Computed values

hexagonal SrAl2P2 (space group P63/mmc)
functional: HSE06
theoretical VBM–CBM gap: 0.7 eV

Ruddlesden-Popper Sr2HfO4 (space group I4/mmm)
functional: GW (G₀W₀@r²SCAN)
theoretical VBM–CBM gap: 5.9 eV

orthorhombic Zn3H2Cl4 (space group Fdd2)
functional: DD-RSH-CAM with spin-orbit coupling
theoretical VBM–CBM gap: 8.6 eV

trigonal MgPtTe2Br2 (space group P3m1)
functional: HSE06
theoretical VBM–CBM gap: 0.9 eV

hexagonal copper trifluoride (CuF3) (space group P6322)
functional: PBE
theoretical VBM–CBM gap: 0.7 eV

monoclinic Cs3SrTlPb3 (space group P21/m)
functional: HSE06
theoretical VBM–CBM gap: 0.3 eV

tetragonal RbTl4F5 (space group I4/m)
functional: HSEsol
theoretical VBM–CBM gap: 3.6 eV

monoclinic Sr2LuNbO6 (space group P21/c)
functional: an optimally tuned hybrid with spin-orbit coupling
theoretical VBM–CBM gap: 5.5 eV

ZnTe (space group P6422)
functional: r2SCAN
theoretical VBM–CBM gap: 1.0 eV
measured: ZnTe (F-43m): band gap 2.26 eV (bulk)

RbMgAuSe2 (space group Cmme)
functional: HSE06
theoretical VBM–CBM gap: 3.0 eV

trigonal CsCu3S2 (space group P-3m1)
functional: DD-r²SCANH with spin-orbit coupling
theoretical VBM–CBM gap: 3.0 eV

trigonal NaSiH2 (space group P-3m1)
functional: r2SCAN
theoretical VBM–CBM gap: 1.9 eV